With r2SCAN+rVV10 with HSE06 band edges, we obtain for Fm-3m ScSe(100) on Fm-3m BaO(100) (remark: this method failed a lab check: a barrier's change between two metals on one substrate) an n-type SBH of -0.0390 eV and a p-type SBH of 3.27 eV.
Calculations on Ti (10-10) [P6_3/mmc]/SiC2N4 (100) [Pn-3m], lattice match 2 with r2SCAN+rVV10 with HSE06 band edges (remark: this method failed a lab check: a barrier's change between two metals on one substrate) yield an n-type SBH of 2.16 eV and a p-type SBH of 3.41 eV.
Calculations on the graphite–α-In2Se3 monolayer (tetrahedral In down) interface with r2SCAN+rVV10 with HSE06 band edges (remark: this method failed a lab check: a barrier's change between two contacts, against spectra) yield an n-type SBH of 0.523 eV and a p-type SBH of 1.01 eV.
With r2SCAN+rVV10 with HSE06 band edges, we obtain for CoAl (110) [Pm-3m]/Ca3SiO (100) [Pnma] (remark: this method failed a lab check: a barrier's change between two metals on one substrate) an n-type SBH of 0.922 eV and a p-type SBH of -0.368 eV.